Simulation summary

| Crystal | Space group | System | Theory | Remark | Result | experiment |
|---|---|---|---|---|---|---|
| AsBiSr₂Zn | P2₁/m | neutral Zn-on-Bi antisite defect, supercell size: 30 atoms | optB88-vdW | doubtful: a missing or small moment may come from starting with too little spin, or none | net magnetic moment of the simulation cell (spin only) 0.000 μ_B; largest single-site spin moment (m_max) 0.000 μ_B | - |
| Ba₂InZn₇ | C222 | La substituting for Ba, 1 in every 6 substituted | r²SCAN | - | electronic DOS in a window of about ±0.4 eV centered on the Fermi energy 0.553 states/eV per atom | - |
| Gd3FeAlS7 | P63 | - | GGA-PBEsol | - | cell parameter a 9.379 Å; lattice constant c 6.146 Å | - |
| fluorite O₂U | - | neutral Cu interstitial defect, supercell size: 24 atoms | GGA-PBEsol | doubtful | electronic DOS in a window of about ±0.4 eV centered on the Fermi energy 1.444 states/eV per atom; spin polarisation near the Fermi level 87.36 % | - |
| Al₁₀MgO₁₆ | R3m | neutral vacancy on the O sublattice (site 4 of 8), supercell size: 27 atoms | HSE06 | - | computed maximum bandgap in the neighbourhood of the Fermi energy 3.737 eV; computed ε(lowest unoccupied) − ε(highest occupied) 3.737 eV | - |
| kotulskite (PdTe) | - | (101̄0) face, film 3.6 angstroms in thickness | r2SCAN+rVV10 | - | electronic DOS in a window of about ±0.2 eV centered on the Fermi energy 0.591 states/eV per atom | - |
| Ag₃Sc₂ | I4/mmm | - | PET-OMat-S (machine-learned potential) | - | bulk modulus B0 80 GPa | - |
| FeNiPt₂ | P4/mmm | Ru substituting for Pt, 1 in every 16 substituted | GGA-PBEsol | - | electronic DOS in a window of about ±0.4 eV centered on the Fermi energy 0.985 states/eV per atom; spin polarisation near the Fermi level -36.06 %; largest single-site spin moment (m_max) 3.172 μ_B | - |
| Ti5Pt4NiGe5 | Cm | neutral Ti vacancy (site 3 of 5), 45-atom cell, from the pure elements | r²SCAN | - | formation energy E_f 4.5 eV | - |
| GeMg₂O₄ | Fd3̄m | - | HISS | - | computed maximum bandgap in the neighbourhood of the Fermi energy 6.608 eV; computed ε(lowest unoccupied) − ε(highest occupied) 6.608 eV | GeMg2O4 (spinel, Fd-3m): optical gap = 5.1 eV (film, spectroscopic ellipsometry) |
| Zr2Zn3Ga3 | Pmmm | Tl substituting for Ga (next to 2 Ga, 6 Zn and 4 Zr), 1 in 12 | GGA-PBEsol | - | substitutional energy 1.2 eV | - |
| ORb₂ | R3̄m | (112̄0) face, film 8.3 angstroms in thickness | rVV10 | - | computed direct gap Eg,dir 0.301 eV | - |
| O₄TaW | - | thin film exposing the (100) face, approximately 8 Å in thickness, {001}-oriented in the parent tetragonal frame, niobium in place of the outermost tantalum | HSE06 | doubtful: this k-mesh is coarse for a metal | electron work function 3.2 eV | - |
| Ba₄Br₄Ge | C2/m | (110) face, film 13.5 angstroms in thickness | GGA-PBEsol | - | computed direct gap Eg,dir 0.645 eV | - |
| Ba₃LaO₄ | Pmn2₁ | (110) face, film 11.5 angstroms in thickness | GGA-PBEsol | - | surface energy γ 0.3 J/m2 | - |
| BaIn₂Ir | Cmcm | (110) face, film 8.2 angstroms in thickness | GGA-PBEsol | - | computed VBM–CBM gap 0.0 eV | - |